DFT-PBEsol gives the (010) surface of Cs4IrO4 (space group C2/m) (13.3 Å film) an ionization potential of 2.7 eV.
DFT (r2SCAN) predicts that a neutral Mg(As) center in MgPd2As (space group No. 62) (32-atom cell, from the pure elements) has a formation energy of 0.5 eV.
HSEsol predicts that SrNiSi(110) (space group No. 198) (8.8 Å film) has a density of states within about 0.2 eV of the Fermi level of 0.326 states/eV per atom.
hybrid DFT (HSE06) predicts that AuAg5(110) (space group No. 123) (8.2 Å film) (remark: doubtful: it includes the strain energy of another functional's geometry) has a surface energy of 0.9 J/m².
BEEF-vdW gives UCu2Ge2 (space group I4/mmm) a density of states within about 0.2 eV of the Fermi level of 0.958 states/eV per atom, a spin polarisation near the Fermi level of 76.49 % and a largest spin moment on one atom of 2.407 μB. When UCu2Ge2 (I4/mmm) is measured, the ordered moment is 1.6 μB (ThCr2Si2 type, for U).
DFT (r2SCAN) gives a (001)-oriented film of MoRu6 (about 12 Å thick ({210} on the underlying cubic axes), with Fe for the outermost Ru) a density of states within about 0.2 eV of the Fermi level of 1.006 states/eV per atom, a spin polarisation near the Fermi level of -8.91 % and a largest spin moment on one atom of 2.956 μB.
hybrid DFT (HSE06) gives the (100) surface of MgCu2GeSe4 (space group I-42m) (5.7 Å film) an electron affinity of 3.3 eV.
SevenNet-0 (machine-learned potential) predicts that Ni2GaGe2 (space group No. 59) has a volume of 14 Å³ per atom.
SevenNet-0+D3(BJ) (machine-learned potential) gives Ba3SiS3O2 (space group No. 35) a bulk modulus of 49 GPa.
HSE06+D3(BJ) gives an atomically thin sheet of Te2Se (space group No. 186) (4 layers) (remark: doubtful) an electron affinity of 5.9 eV.
hybrid DFT (HSE06) gives a neutral V(Hf) center in YHfGe (space group No. 129) (24-atom cell) a density of states within about 0.4 eV of the Fermi level of 0.602 states/eV per atom.
DD-r2SCANH predicts that In substituting for Ag in AgAlS2 (space group P3m1) (1 in 9) has a calculated widest gap near the Fermi level of 2.266 eV and a calculated gap between filled and empty levels of 2.266 eV. In experiments on undoped AgAlS2 (chalcopyrite, I-42d), the band gap is 3.13 eV.
LDA (VWN) predicts that RuNi8 (space group I4/mmm) has a density of states within about 0.4 eV of the Fermi level of 1.607 states/eV per atom, a spin polarisation near the Fermi level of -25.34 % and a largest spin moment on one atom of 0.857 μB.
DFT-PBEsol gives Cs2Hg3Ge2S8(110) (space group No. 2) (8.0 Å film) a surface energy of 0.2 J/m².
BEEF-vdW gives a Hf(La) center in La2Cu3Ga4Al (space group No. 115) (1 in 8) a density of states within about 0.4 eV of the Fermi level of 0.456 states/eV per atom.
DFT-PBEsol gives a P(O) center (next to 2 Ti and 1 V) in WTi2VO8 (space group No. 65) (1 in 16) (remark: not the ground state) a density of states within about 0.4 eV of the Fermi level of 0.457 states/eV per atom, a spin polarisation near the Fermi level of 40.20 %, a net spin moment of the cell of 4.801 μB and a largest spin moment on one atom of 1.705 μB.